Computed values

Crystal & System & Method & Remark & Ni site-projected magnetic moment inside the PAW augmentation sphere, defect charge +3 [μ_B] & Ni site-projected magnetic moment inside the PAW augmentation sphere, defect charge +1 [μ_B] \\
\hline
orthorhombic Sb2S3 & Ni interstitial defect (Ni_i) & r²SCAN+rVV10 & a lower state may be missing; this charge state isn't settled & 0.89 & 0.68 \\